Calculations on a neutral O vacancy (next to 1 Cd, 1 Mg and 2 Sn) in Mg3CdSn2O8 (space group C2/m) (28-atom cell) with DSH yield a theoretical widest gap near the Fermi level of 3.042 eV and a theoretical gap between filled and empty levels of 3.042 eV.